Calculated properties

Ag7Sn [P-6m2] by r2SCAN+rVV10 => shear modulus of elasticity 31 GPa, tensile modulus 84 GPa
InNi6Sc12 [Im-3, no. 204] by r2SCAN meta-GGA => shear modulus of elasticity 37 GPa, tensile modulus 96 GPa
LuS2Tl [R-3m, no. 166] by r2SCAN meta-GGA => shear modulus of elasticity 31 GPa, tensile modulus 78 GPa
Ti6N5 [C2/m] by r2SCAN meta-GGA => shear modulus of elasticity 147 GPa, tensile modulus 371 GPa
BrCa2Co2 [P6_3/mmc, no. 194] by r2SCAN meta-GGA => shear modulus of elasticity 26 GPa, tensile modulus 66 GPa
ordered MgTe0.25Se0.75 [Pmn2_1, no. 31] by r2SCAN+rVV10 => shear modulus of elasticity 16 GPa, tensile modulus 42 GPa
Cu63V [Fm-3m, no. 225] by r2SCAN meta-GGA => shear modulus of elasticity 58 GPa, tensile modulus 156 GPa
AgCd2InS4 [Pmn2_1, no. 31] by r2SCAN+rVV10 => shear modulus of elasticity 15 GPa, tensile modulus 41 GPa
Se6Sn5 [R-3m, no. 166] by r2SCAN+rVV10 => shear modulus of elasticity 15 GPa, tensile modulus 41 GPa
Al3SiU2 [R-3m, no. 166] by r2SCAN meta-GGA => shear modulus of elasticity 47 GPa, tensile modulus 118 GPa
CuIn3Al8Sb12 [P1] by r2SCAN+rVV10 => shear modulus of elasticity 18 GPa, tensile modulus 48 GPa
AgAlHg2Se4 [I-4, no. 82] by r2SCAN+rVV10 => shear modulus of elasticity 14 GPa, tensile modulus 39 GPa
In2SnBr6 [P-1] by r2SCAN+rVV10 => shear modulus of elasticity 5 GPa, tensile modulus 13 GPa
TiTa3Nb6 [P21/m] by r2SCAN meta-GGA => shear modulus of elasticity 36 GPa, tensile modulus 102 GPa
In2Mg3Se6 [Cc, no. 9] by r2SCAN meta-GGA => shear modulus of elasticity 16 GPa, tensile modulus 41 GPa
AsSbSnZn [Cc, no. 9] by r2SCAN+rVV10 => shear modulus of elasticity 31 GPa, tensile modulus 78 GPa
Ag2CaZn3 [P6/mmm, no. 191] by DFT (PBEsol) => shear modulus of elasticity 34 GPa, tensile modulus 90 GPa
Pd4AuIn [C2/m] by r2SCAN+rVV10 => shear modulus of elasticity 49 GPa, tensile modulus 134 GPa
Li3CrO4 [Pmn21] by r2SCAN+U => shear modulus of elasticity 35 GPa, tensile modulus 89 GPa
Li2Mn3O7 [P-1] by r2SCAN+U => shear modulus of elasticity 57 GPa, tensile modulus 143 GPa
CaY3 [P6_3/mmc, no. 194] by r2SCAN meta-GGA => shear modulus of elasticity 24 GPa, tensile modulus 57 GPa
SeSnY2 [I4_1/amd, no. 141] by r2SCAN+rVV10 => shear modulus of elasticity 42 GPa, tensile modulus 104 GPa
Mn3NbPd12 [P4/mmm, no. 123] by r2SCAN meta-GGA => shear modulus of elasticity 60 GPa, tensile modulus 161 GPa
Bi16MoO48Y15 [R3, no. 146] by r2SCAN meta-GGA => shear modulus of elasticity 26 GPa, tensile modulus 67 GPa
AgCoHf4 [F-43m, no. 216] by DFT (PBEsol) => shear modulus of elasticity 35 GPa, tensile modulus 97 GPa
Au4Dy3Zn2 [Pnma, no. 62] by r2SCAN+rVV10 => shear modulus of elasticity 26 GPa, tensile modulus 73 GPa
Ce3Pt3Sb4 [I-43d] by r2SCAN+rVV10 => shear modulus of elasticity 52 GPa, tensile modulus 133 GPa
LiNb5O8 [P2_1/c, no. 14] by r2SCAN meta-GGA => shear modulus of elasticity 49 GPa, tensile modulus 130 GPa
Ga2Gd3Pd6 [Im-3m, no. 229] by r2SCAN meta-GGA => shear modulus of elasticity 44 GPa, tensile modulus 116 GPa
CaF6LuNa [Imm2, no. 44] by r2SCAN meta-GGA => shear modulus of elasticity 39 GPa, tensile modulus 101 GPa
AsLa4Te7 [P-4m2, no. 115] by r2SCAN meta-GGA => shear modulus of elasticity 30 GPa, tensile modulus 77 GPa
Dy2Pt9Ge3 [C2/c] by r2SCAN meta-GGA => shear modulus of elasticity 45 GPa, tensile modulus 126 GPa